Calculated properties

crystal, symmetry, system, functional, remark, mean electron mass [m_e], experimental value
Sr2SeI2, P-3m1, -, LDA, -, 0.55, -
ordered Sn0.8Ge0.2Te, I4, +3% biaxial (001) strain at constant perpendicular cell length, PBEsol, -, 0.13, -
Pb3ZnSSe3, Amm2, -, PBEsol, doubtful: the gap is so narrow that the bands may be inverted, 0.16, -
Ga4Al2AsSb5, C2, -1% (001) biaxial strain, r²SCAN, doubtful, 0.16, -
AgCd2SbSe4, Cm, -, r²SCAN, doubtful, 0.41, -
CuGaSi2O6, R3, +1% (0001) biaxial strain, r²SCAN, -, 0.37, -
K2CaPbI6, Fm-3m, -, r²SCAN, -, 0.36, -
Y2C3N6, C2/m, +1% uniaxial strain along [010], PBEsol, -, 0.78, -
cubic NaNbO3, -, pressurized to 8 GPa, r²SCAN, doubtful, 0.41, -
Ba2GeS3, C2/c, -, rSCAN, -, 0.62, -
Sr2AsBr, R-3m, using the Sr2AsCl cell parameters, PBEsol, -, 0.37, -
Rb2K2CdBi2, R-3m, +2% biaxial (10-10) strain at constant perpendicular cell length, r²SCAN, -, 0.20, -
SrAgTeBr, P4/nmm, -, WC, -, 0.17, -
CsRbLi2Br4, Imm2, shear strain of +1.2% between the [100] and [010] directions, PBEsol, -, 0.37, -
BaGa2Se2Te2, Cccm, -, HISS, -, 0.34, -
Li2Ta2SeTe3, P3m1, pressurized to 1 GPa, r²SCAN, -, 0.46, -
Be2SbN3, Cmc2_1, -, PBEsol, -, 0.28, -
C20H14N2, P-1, pressurized to 3 GPa, r2SCAN+D3(BJ), -, 2.16, -
wurtzite CdSe, -, shear strain of +4.5% between the [11-20] and [0001] directions, HSE06, -, 0.11, unstrained CdSe (P63mc): electron mass = 0.13 m_e (mean value)
MgWN2, P63/mmc, -, PBEsol, doubtful: two programs disagree under PBEsol, 0.64, -
Cs2InBiBr6, Fm-3m, -, HSE06, -, 0.19, -
CaSn2O5, C2/c, -, HSE06, -, 0.32, -
Kr, Fm-3m, pressurized to 1.5 GPa, LDA, -, 0.41, "Kr (solid, Fm-3m) at ambient pressure: electron mass = 0.5 m_e (from Wannier series of methyl iodide impurity, impurity absorption spectra)"
PdS6Br2, P-1, under uniaxial strain of -1% in the [001] direction, LDA, -, 1.07, -
AgZnNbO4, I-4, +1.5% biaxial (001) strain at constant perpendicular cell length, HSE06, -, 0.63, -
Rb2InGaAs2O, Cm, at 4 GPa, PBEsol, -, 0.27, -
C7H6N4Se, P-1, -, rVV10, doubtful, 4.52, -
C7H4NiO2S7, C2/c, pressurized to 4 GPa, rVV10, -, 2.07, -
SrMg2NiF8, P2/m, -, HSE06, doubtful, 3.77, -
ordered SnSe0.75Te0.25, -, 2D sheet, LDA, doubtful, 0.08, -
Sn2MgO3, Pmn2_1, +1% (001) biaxial strain, HSE06, -, 0.46, -
Ta2Pt2AlIn, P-4m2, -, MS1, -, 0.19, -